r2SCAN+rVV10 run on a-SiO₂ with a Si-CH₃ coverage of 4.1 nm⁻², reaction MoCl5 → MoCl4(CH3)* + Cl* (in which the surface's Si-C bond parts, with what it took from the surface in brackets), 1.45 nm² supercell (remark: may include the release of crowding strain; one patch of a glass that a learned potential made; the slab may have a lower form) finished: length of the new Cl-Si bond in the product = 2.05 Å
r2SCAN+rVV10 run on Si(001)-(2×1), bare except at the reaction site, reaction SiHCl* → SiH* + Cl* (decomposition of an adsorbed fragment; the group's Cl moves to a surface Si atom that is two bonds from its site) bridging the two atoms of one dimer (Si and Si), 2.36 nm² surface cell finished: length of the new Cl-Si bond in the product = 2.09 Å
r2SCAN+rVV10 run on Si(001)-(2×1), bare except at the reaction site, reaction SiH2Cl* → SiH2* + Cl* (decomposition of an adsorbed fragment; the group's Cl moves to a surface Si atom that is three or more bonds from its site, and its Si atom bonds to a surface Si atom that is two bonds from its site) at the two atoms of one dimer (Ge-SiH2Cl and Ge-Cl), 2.36 nm² surface cell (remark: a state with two lone dangling bonds may have a lower, spin-polarized form) finished: length of the new Cl-Si bond in the product = 2.08 Å, length of the new Si-Si bond in the product = 2.40 Å